DFT results

With PBEsol ΔSCF on r²SCAN+rVV10 geometries, we obtain for a Sb atom (in C2H6OSSb; bonded to O and S, and to O of the surface) of the adsorbed product of the step O-Sb(OEt)2* + H2S → O-Sb(OEt)(SH)* + EtOH (earlier: Sb(OEt)3 binds at O-H and loses OEt as EtOH) on (101)-oriented α-cristobalite SiO₂ with a single-silanol surface concentration of 4.9 × 10¹⁴ cm⁻² (adsorbate coverage of 0.61 per nm²) (remark: its lab check passed, but had no case like this; its calibration, in a metal, may not carry over; the product may have lower forms; less sure, as electrons probably drifted into a level that the hole pulls down) a core-level Sb 3d5/2 binding energy (from the vacuum level of the adsorbate-free surface, calibrated to one measured line) of 536.13 eV.

With PBEsol on HSE06 geometries, we obtain for a substitutional indium impurity adjacent to the chromium interstitial (In_{Si}–Crᵢ) in c-silicon (charge 0, spin 5/2, about C3v symmetry, nucleus: Si with 4 Si at 2.32 to 2.36 Å, 4.82 Å from the atom with the most spin, mean of 3 alike) (remark: the isotropic part lacks core polarization) an isotropic ²⁹Si hyperfine coupling a of -6.95 MHz and an axial ²⁹Si hyperfine coupling b (A∥ = a + 2b) of -0.60 MHz.

With r²SCAN molecular dynamics, we obtain for the recoil ejection of HfF5 from the surface of rearranged form of amorphous HfO2 with F, then modified (added HF: 6.7 per nm²) (recoil of 12.83 eV along the outward normal given to the entire HfF₅ group with the ligands it shares with neighbours, 2 Hf–F and 3 F–Hf surface bonds, Hf 1.62 Å beneath the top atom, cell area 1.19 nm², 0 K, one trajectory) (remark: may be off, as the trajectory didn't conserve energy well; a learned potential made the glass) a rise of the HfF5 (at 17.8 fs) of 0.52 Å, a rise of the HfF5 (at 37.3 fs) of 1.03 Å, a rise of the HfF5 (at 58.3 fs) of 1.52 Å, a rise of the HfF5 (at 79.3 fs) of 2.01 Å, a rise of the HfF5 (at 101.8 fs) of 2.51 Å and a rise of the HfF5 (at 125.8 fs) of 3.03 Å.

With LDA, we obtain for (Ca, Ti)-codoped w-GaN with Ca on 8.33% and Ti on 8.33% of cation sites ((0001) thin film under 0% biaxial strain, one quasirandom Ga₄₀Ca₄Ti₄N₄₈ supercell) (remark: not checked against measurements) a lattice constant a of 3.212 Å and a lattice constant c of 5.162 Å.

With r²SCAN, we obtain for Ni on La's site in hexagonal La2O3 (P-3m1) (net spin 1 μB at charge -2 and 0 μB at charge -3) (remark: it has rearranged away from the named sites; such energies were too low in their lab check) a vertical photoionization energy (electron release from charge -3) of 2.02 eV.

With HSE06 on r²SCAN geometries, we obtain for an In atom (bonded to 6 O at 2.15 to 2.25 Å) in amorphous In-Zn oxide (In:Zn = 2:1) (defect-free, quenched sample 7) (remark: such values missed their lab check, which had only other elements; a learned potential made the glass) a quadrupole coupling C_Q of ¹¹⁵In of -102 MHz.

Calculations on a Zn atom (bonded to 4 O; 2.66 Å from the defect) at interstitial H (charge -1; as a hydroxyl; nearest metals Zn at 2.5 Å, Zn at 2.5 Å, Zn at 2.7 Å, Ga at 2.8 Å and In at 3.1 Å) in amorphous In-Ga-Zn oxide (In:Ga:Zn = 1:1:2) with LAK on r²SCAN geometries (remark: such values missed their lab check; a learned potential made the glass; it may ionize in a larger cell; metals trap two of the electrons, and in HSE06 such forms are almost never as stable as charge +1; includes a lasting rearrangement of the glass) yield a quadrupole coupling C_Q of ⁶⁷Zn of 9.2 MHz.

With r²SCAN+rVV10, we obtain for one NO molecule in amorphous SiOCN with 11% H (modelled as Si40O40N18C10H14) (at one cell's bottleneck, in a ring of 8 Si, 2 C, 1 N and 5 O atoms, centred 1.96 Å from the nearest atom of the undisturbed glass, closest contact N to H 2.33 Å, at the transition state) (remark: the glass is a bond-switching model; the search can miss sites where the gas takes an electron or reacts) a Bader charge of the molecule of -0.07 e, a share of the free molecule's spin that stays on it of 0.96, a bond length in the molecule of 1.170 Å, a largest displacement of an atom of the glass of 1.41 Å and a strain energy of the glass of 0.43 eV.

Calculations on calcium at the aluminum position adjacent to scandium at the aluminum position (Ca_{Al}–Sc_{Al}) in wurtzite aluminum nitride (charge -1, atom: Ca with 4 N at 2.20 to 2.24 Å, part of the defect) with HSE06 ΔSCF on r²SCAN geometries (remark: such values missed their lab check, which had only other elements) yield a core-level Ca 2p binding-energy shift (relative to Ca on Al's site at charge -1) of 0.02 eV.

With r²SCAN, we obtain for F-43m AlSb containing 5.4×10²⁰ cm⁻³ of O_Sb defects (3.12% of Sb sites) (q = 0 dopants in a periodic supercell, undoped-host r2SCAN+rVV10 lattice parameters, 3m site symmetry, scalar-relativistic) (remark: not checked against measurements; other states lie between the host-like edges) a calculated change in the band gap on doping (between the host-like band edges) of 0.042 eV.

Calculations on molybdenum at the tin position (Mo_{Sn}) in tetragonal rutile tin dioxide (charge-state-specific ground-state geometry) with HSE06 (remark: not checked against measurements) yield a relaxation volume (charge 0) of -1.9 Å³.

With transition-state theory on rev-vdW-DF2//r²SCAN+rVV10, we obtain for the etch step (*Ge)2(*GeH)Ge(OH) + HBr(g) → (*Ge)2GeBr(OH) + *GeH2 (HBr breaking the Ge-Ge dimer bond) on slab of Ge(100)-(2×1) with one OH and one H bonded to every dimer, OH lining one side of the row and H the other (at the Ge coordinated before reaction to one O (1.80 Å) and three Ge (2.44, 2.45, 2.51 Å), the 2.51 Å bond breaking, 1.28 nm² cell) (remark: r2SCAN+rVV10 missed its lab check on barriers; a higher saddle may lie on the way) a log10 of the rate of crossing the barrier in s⁻¹ (from the gas at 1 Torr, per free site, 250 °C) of -2.5 and a log10 of the rate of crossing the barrier in s⁻¹ (from the gas at 1 Torr, per free site, 600 °C) of -0.4.

Calculations on the reaction N-H* + InCp → N-In* + CpH (first ligand exchange) on β-Si₃N₄(0001) surface with 6.0 NH₂/nm² and 6.0 NH/nm² (periodic cell with a 1.50 nm² cross section) with transition-state theory on HSE06-D3(BJ)//r²SCAN+rVV10 (remark: r2SCAN+rVV10 missed its lab check on barriers; the products lie above the transition state) yield a log10 of the rate of crossing the barrier in s⁻¹ (from the gas at 1 Torr, per free site, 100 °C) of -6.7, a log10 of the rate of crossing the barrier in s⁻¹ (from the gas at 1 Torr, per free site, 200 °C) of -5.0, a log10 of the rate of crossing the barrier in s⁻¹ (from the gas at 1 Torr, per free site, 300 °C) of -3.9, a log10 of the rate of crossing the barrier in s⁻¹ (from the gas at 1 Torr, per free site, 400 °C) of -3.1, a log10 of the rate constant of crossing the barrier in s⁻¹ (from the adsorbed state, 100 °C) of -2.2 and a log10 of the rate constant of crossing the barrier in s⁻¹ (from the adsorbed state, 200 °C) of 0.8.

With HSE06 ΔSCF on r²SCAN+rVV10 geometries, we obtain for a surface Al atom (bonded to 5 O, and to C of the adsorbate; 1.4 Å below the adsorbate-free surface's top heavy atom) beside reacted AlMe3 (split into C2H6Al (on Al and O) and CH3 (on Al)) on hydroxylated α-Al₂O₃(11̄02) (4.1 terminal OH/nm², 4.1 bridging OH/nm²) (adsorbate coverage of 0.82 per nm²) (remark: its lab check passed, but had no case like this; its calibration, in a metal, may not carry over; other products may be lower) a core-level Al 2p3/2 binding energy (from the vacuum level of the adsorbate-free surface, calibrated to one measured line) of 78.64 eV.

Calculations on the reaction CH3NCH2* → CH3NCH* + H* on Al/Cu-terminated θ-CuAl2(101) with rev-vdW-DF2 (remark: this method missed its lab check) yield an activation barrier from the adsorbed reactant of 1.08 eV and an energy of the transition state relative to the gas-phase reactant of -0.50 eV.

Calculations on a zirconium interstitial (Zrᵢ) in m-zirconium dioxide (net magnetization 1 μB (q = +1), 0 μB (q = 0)) with r²SCAN (remark: such barriers missed their lab check, and real ones can be far lower) yield a classical capture barrier from the configuration-coordinate curves (electron capture at charge +1) of 0.00 eV and a Marcus capture barrier (electron capture at charge +1) of 0.00 eV.

Calculations on a Ga atom (neighbours O at 1.82, 1.83 and 1.84 Å; H at 1.70 Å; nearest metal Zn at 3.03 Å; 1.7 Å from the defect) at an O vacancy holding one H (charge 0; as H on metal; the missing O was bonded to 2 Ga and 1 Zn; nearest metals Zn at 1.6 Å, Ga at 1.9 Å, Ga at 2.1 Å, Zn at 3.1 Å and Zn at 3.5 Å) in amorphous Ga-Zn oxide (Ga:Zn = 1:2) with HSE06 on r²SCAN geometries (remark: not checked against measurements; a learned potential made the glass; this method's Ga and In couplings were 30 to 70% too small in two measured radicals; the isotropic part lacks core polarization; this form is never the stable one in HSE06) yield an isotropic ⁶⁹Ga hyperfine coupling of 112 MHz, a principal ⁶⁹Ga hyperfine value (smallest in size) of 103 MHz, a principal ⁶⁹Ga hyperfine value (middle in size) of 105 MHz and a principal ⁶⁹Ga hyperfine value (largest in size) of 127 MHz.

With r²SCAN, we obtain for interstitial Be in wurtzite GaN (P63mc) (charge +2, C3v symmetry) a mean distance from Be to 3 N neighbours (for the defect's Be) of 1.679 Å and a net spin moment of 0 μB.

With optB88-vdW on rev-vdW-DF2 geometries, we obtain for an ordered monolayer of the phosphonic acid C18H39O3P (R-PO(OH)2 → RPO3* + H2, R = octadecyl) on bare Ru(0001) substrate (surface density 3.17 molecules per nm², 1 in each cell) (remark: not checked against measurements) a reaction energy per molecule (from the uncoated surface and the gas, negative if favourable) of -3.94 eV.

With BEEF-vdW on rescaled rev-vdW-DF2 geometries, we obtain for substitutional Mg at the Si site 5.4 Å below the Sc-terminated ScSi(010) surface (in the c < a < b setting) (remark: the same calculation in rev-vdW-DF2 missed its lab check on pure metals) a substitution energy (Mg taken from solid Mg, Si returned to solid Si) of 2.39 eV.

With LAK with a full core hole on r²SCAN geometries, we obtain for an O atom (neighbours Ga at 2.00 Å (which has 5 O), Zn at 2.10 Å (4 O), In at 2.14 Å (5 O), In at 2.43 Å (6 O); 1.91 Å from the defect) at an O vacancy (charge +2; the missing O was bonded to 2 In and 2 Ga; nearest metals Ga at 2.0 Å, Ga at 2.3 Å, In at 2.5 Å, In at 2.5 Å and Ga at 3.0 Å) in a-InGaZnO₄ obtained at a quenching rate of 3 K ps⁻¹ (spectral broadening 1 eV, measured ZnO peak used as the energy calibration standard) (remark: not checked against measurements; a learned potential made the glass) a peak cross-section of the O K-edge absorption (1st of 2 peaks) of 1.18 Mb and a peak cross-section of the O K-edge absorption (2nd of 2 peaks) of 0.52 Mb.

With DD-r²SCAN, we obtain for zirconium at the gallium position adjacent to a gallium-site vacancy (Zr_{Ga}–V_{Ga}) in monoclinic gallium(III) oxide (on Ga bonded to 4 O at 1.84 Å on average and Ga bonded to 4 O at 1.84 Å on average, magnetization 1 μB per cell at charge +1 and 2 μB per cell at charge 0, not the lowest-energy form at charge +1) (remark: it has rearranged away from the named sites; one charge is never the lowest (negative U); may be a broken-symmetry spin state; the host also self-traps holes; its two charges lie on unlike sites; from an extrapolated curve; such barriers missed their lab check, and real ones can be far lower) a classical capture barrier from the configuration-coordinate curves (hole capture at charge 0) of 0.01 eV and a Marcus capture barrier (hole capture at charge 0) of 0.02 eV.

Calculations on polar orthorhombic HfO₂ (space group Pca2_1) with 9.38% of the cations replaced by Al and 9.38% by V (stress-free, one Hf₂₆Al₃V₃O₆₄ SQS, monodomain, 1 = long axis, 3 = polarization direction with fluorite as the nonpolar reference) with r²SCAN+rVV10 (remark: not checked against measurements) yield an elastic constant C44 of 75 GPa, an elastic constant C55 of 40 GPa and an elastic constant C66 of 83 GPa.

With LC-ωPBE-D3(BJ)/SMD//B3LYP-D4, we obtain for the Si–O cleavage reaction Si(CH₃)(OH)₂–OSi(OH)₃ + HF + HCl in water (cluster model of low-k OSG) (3 additional explicit water molecules, 1 M preassociated etchant, alternative associative pathway, not the lowest path found) (remark: this method missed its lab check) a Gibbs energy barrier at 25 °C (largest rise from the reactants or any minimum reached first) of 58.0 kJ/mol.

With RPBE ΔSCF on r²SCAN+rVV10 geometries, we obtain for a C atom (in C3H7O; bonded to H, O and 2 C) of reacted iPrOH (split into C3H7O (on Ti) and H (on Ti)) on bare Ti(0001) (coverage 0.84 per nm²) (remark: not checked against measurements; other products may be lower) a core-level C 1s binding-energy shift (relative to C bonded to H, O and 2 C in gaseous iPrOH, after adding the adsorbate-free surface's work function) of -1.15 eV.

With r²SCAN+rVV10, we obtain for an unsupported 3-cation-layer Hf₀.₅Zr₀.₅O₂ (101) slab cleaved from the tetragonal P42/nmc phase (alternating Hf/Zr planes, 2 F substituting for each of 4 O per 45 Å² per side, indexed to a 3.6 × 3.6 × 5.2 Å cell) (remark: not checked against measurements; it may have no barrier to the lower form; only metastable) a mean bond length of F bound to 1 cation (at the face with the higher vacuum level) of 1.88 Å, a mean Bader charge of F bound to 1 cation (at the face with the higher vacuum level) of -0.63 e, a mean bond length of F bound to 3 cations (at the face with the higher vacuum level) of 2.19 Å, a mean Bader charge of F bound to 3 cations (at the face with the higher vacuum level) of -0.77 e, a mean bond length of O bound to 4 cations (at the face with the higher vacuum level) of 2.23 Å and a mean Bader charge of O bound to 4 cations (at the face with the higher vacuum level) of -1.34 e.

Calculations on oxygen at the carbon position adjacent to scandium at the silicon position (O_{C}–Sc_{Si}) in 4H-silicon carbide (P6₃mc) (4H polytype, charge +1, on the C site with 4 Si at 1.88 to 1.90 Å and the Si site with 4 C at 1.88 to 1.89 Å, atom: Sc with 4 C at 2.09 to 2.93 Å and 1 O at 2.12 Å, part of the defect) with r²SCAN ΔSCF (remark: such values missed their lab check, which had only other elements) yield a core-level Sc 2p binding-energy shift (relative to Sc on Si's site at charge -1) of 1.58 eV, an initial-state part of the Sc 2p shift (relative to Sc on Si's site at charge -1) of 1.63 eV and a final-state (screening) part of the Sc 2p shift (relative to Sc on Si's site at charge -1) of -0.05 eV.

With r²SCAN, we obtain for cobalt interstitial in amorphous MgAl₂O₄ (total cell charge -1, mean over cells of the lowest-energy site) (remark: this method missed its lab check; a learned potential made the glass) a distance from Co to its nearest atom of 2.16 Å.

Calculations on an ordered alloy with P on 1 of 16 Mo sites in Mo (Im-3m) (neutral Mo15P cell of symmetry Pm-3m) with PBEsol yield a mean lattice constant a (of the host's cell) of 3.113 Å.